DFT results

r²SCAN run on Ag2I3Br4 [R-3m, #166], wavelength: 288, thickness: 10 finished: b* color value (+ yellow, − blue) = 1, CIELAB chroma = 5, solar absorptance of a flat surface = 73 %, luminous transmittance in daylight (10 nm film) = 38 %, width of the spectral range with hyperbolic behavior = 0.37 eV, reflectance contrast between polarisations at 288 nm = 39 points
r2SCAN+rVV10 run on RbGe3TaO9 [P-6c2, #188] finished: net magnetic moment μ = 0.00 Bohr magnetons per atom
r²SCAN run on Ac2CdO4 [Cmce, #64] finished: volume per atom = 17.0 Å3/atom
r2SCAN+rVV10 run on TaHg2In3Se2 [P-6m2, #187] finished: ΔH_f = -0.36 eV atom⁻¹
r2SCAN+U run on Ti4O7 [C2/m] finished: ρ = 4.09 g/cm^3, energy relative to competing phases = 26 meV/atom; vs experiment: Ti4O7 (room-temperature triclinic, P-1): density = 4.32 g/cm³ (298 K, X-ray density)
PBEsol, harmonic run on DyAuIn [P-62m, #189] finished: highest phonon frequency calculated with PBEsol = 173 cm⁻¹, largest imaginary phonon frequency from PBEsol (shown as negative, 0 if none) = 0 cm⁻¹, lowest Γ-point optical phonon frequency (PBEsol, negative if imaginary) = 70 cm⁻¹, average Au vibrational frequency (PBEsol) = 85 cm⁻¹, Au RMS thermal displacement per Cartesian direction at 298 K from PBEsol = 0.094 Å, Au RMS thermal displacement per Cartesian direction at 0 K from PBEsol = 0.0346 Å
r²SCAN run on UMoB2 [Pnma] finished: ΔH_f = -0.38 eV atom⁻¹
HSE06 run on Pb3SnS3I2 [P3m1, #156] finished: calculated smallest direct band-gap energy E_g,dir = 1.01 eV
r²SCAN run on LiMg2In [Fm-3m, #225] finished: ΔH_f = -0.20 eV atom⁻¹
HSE06 run on K3PO2S2 [Cmc2_1, #36] finished: calculated energy band gap = 3.88 eV
r²SCAN run on MgRhH [P4/mmm, #123] finished: ΔH_f = -0.46 eV atom⁻¹
r²SCAN run on NaNbTeS [P6_3mc, #186] finished: ρ = 5.31 g/cm^3, energy relative to competing phases = 65 meV/atom, cohesive energy = 4.22 eV atom⁻¹
r²SCAN run on Pa2PbC [P63/mmc] finished: net magnetic moment μ = 0.00 Bohr magnetons per atom
G0W0 with spin-orbit coupling run on CsBeH3 [Immm, #71] finished: calculated energy band gap = 7.30 eV
PBE run on NaPd3H [Pm-3m] finished: volume per atom = 13.5 Å3/atom
r2SCAN+D4 run on Lu2C3Cl2 [I4/mmm] finished: volume per atom = 19.2 Å3/atom